Simulation summary

InGaZnO4 (amorphous, quench rate = 270 K/ps), Zn atom (bonded to 4 O at 1.93 to 2.18 Å), melt-quench model no. 4, without defects by DFT (r2SCAN) (remark: such values missed their lab check; a learned potential made the glass) → ⁶⁷Zn quadrupole coupling C_Q (eQV_zz/h) 25.9 MHz, quadrupolar asymmetry parameter ηQ 0.48